Calculated properties

CCSD(T) with measured sublimation enthalpies and rev-vdW-DF2's formation energy of the solid predicts that the reaction 7 Al(CH3CH(CH2)CH3)3(g) + 2 Ni(acac)2(g) → Ni2Al3(s) + 4 Al(CH3CH(CH2)CH3)2(acac)(g) + 13 CH3C(CH2)CH3(g) + 13/2 H2(g) (acac: acetylacetonate) has a reaction enthalpy at 298 K of -3.90 eV.
r2SCAN+rVV10 gives the band of the bend of GeH bonded to Ge and two Si (2 modes per cell) at the reacting site after the step Ge2H6(g) → Ge2H5* + H* (at the two atoms of one dimer (bare Ge and bare Ge)) on adsorbate-free Si(001)-(2x1) (cell area 2.4 nm²) (remark: not checked against measurements; the product may have lower forms) an infrared intensity (per cell, field normal to the surface) of 0.4 km/mol.
optB88-vdW on rev-vdW-DF2 geometries gives an ordered monolayer of the phosphonic acid C11H23O3P (R-PO(OH)2 → RPO3H* + ½ H2, R = undec-10-enyl) on adsorbate-free Ta(110) surface (2-molecule cell, 5.21 molecules/nm²) (remark: not checked against measurements) a reaction energy per molecule (from the uncoated surface and the gas, negative if favourable) of -4.15 eV.
r²SCAN predicts that a Ga atom (bonded to 4 O; 3.33 Å from the defect) at interstitial H (charge -1; as a hydroxyl; nearest metals Ga at 2.4 Å, Ga at 2.5 Å, In at 3.1 Å, Ga at 3.3 Å and Ga at 3.3 Å) in amorphous In-Ga-Zn oxide (In:Ga:Zn = 1:2:1) (remark: such values missed their lab check; a learned potential made the glass; metals trap two of the electrons, and in HSE06 such forms are almost never as stable as charge +1; includes a lasting rearrangement of the glass) has a quadrupole coupling C_Q of ⁷¹Ga of 16.9 MHz and a field-gradient asymmetry η of 0.85.
r2SCAN+rVV10//rev-vdW-DF2 predicts that the loss of one H atom from adsorbed CH2F2 to the Rh(100) surface, leaving CHF2* and H* (remark: not checked against measurements) has a reaction energy (each species adsorbed separately) of -0.48 eV.
r2SCAN with HSE06 band edges predicts that Au_i in ordered In0.125Al0.875N (space group Cm) (ordered alloy, Δμ_Au = -0.94 eV relative to the elemental phase) (remark: a lower state may be missing; not checked against measurements) has a formation energy with Fermi level at valence band top (charge +1) of 4.84 eV, a formation energy with Fermi level at valence band top (charge -1) of 13.05 eV, a formation energy with Fermi level at valence band top (charge -2) of 17.92 eV and a formation energy with Fermi level in mid gap of 7.10 eV.
r2SCAN+rVV10 predicts that 4-atom Zn cluster on the Co(0001) surface (lowest-energy structure found, unreacted with the surface) (remark: this method missed its lab check; a larger cell may hold a lower, longer shape; the program warned about an electronic state; a cluster changed between flat and heaped in this method) has a binding energy per atom against isolated adatoms (positive if bound) of 0.06 eV, an energy to detach one atom as an isolated adatom of 0.14 eV, an energy per atom relative to the bulk metal of -0.14 eV, a binding energy per atom against free atoms (positive if bound) of 1.83 eV and an energy to split into adsorbed clusters of 2 and 2 atoms of 0.29 eV.
HSE06-D3(BJ)//r2SCAN+rVV10 predicts that the ligand transfer F* + Htfac → tfac* + HF (tfac = trifluoroacetylacetonate), which hands tfac to a top Li atom (originally bonded to 5 F) on (100) facet of LiF (1.18 nm² surface cell) (remark: not checked against measurements) has an adsorption energy before reaction (negative if bound) of -0.78 eV and a reaction energy (from the separated reactants to the adsorbed products, before desorption) of 0.95 eV.
HSE06 gives wurtzite GaN with Ca on 4.17% of the cation sites and Sn on 4.17% of the cation sites (stress-free, one quasi-random Ga44Ca2Sn2N48 cell, single domain) (remark: the same calculation in r2SCAN+rVV10 missed its lab check) a piezoelectric constant d33 of 3.3 pm/V, a piezoelectric constant d31 of -1.6 pm/V, a piezoelectric constant d15 of -3.4 pm/V and a piezoelectric constant d33,f of a clamped film (along c) of 2.38 pm/V.
optB88-vdW//rev-vdW-DF2 gives the reaction SiH3CH3* → SiH2CH3* + H* on Si-terminated IrSi(011) (axes b < a < c) precovered with 7.6 Si per nm² (1.57 nm² cell) (remark: not checked against measurements) a reaction energy (each species adsorbed separately) of -0.91 eV.
HSE06 on r2SCAN geometries predicts that an In atom (bonded to 5 O; 3.69 Å from the defect) at an O vacancy holding two H (charge 0; as two H on metals; the missing O was bonded to 3 In; nearest metals In at 2.0 Å, In at 2.3 Å, In at 2.5 Å, Zn at 2.9 Å and In at 3.4 Å) in a-In-Zn-O (cation ratio In:Zn = 5:1) (remark: such values missed their lab check, which had only other elements; a learned potential made the glass) has a quadrupole coupling C_Q of ¹¹⁵In of 128 MHz.
G0W0@ωB97X-D3(BJ)//ωB97X-D3(BJ) predicts that gaseous [MgBr2]2 (name: magnesium dibromide dimer) has a binding energy of occupied level 1 (counted from the highest, with levels of like energy grouped) of 10.6 eV.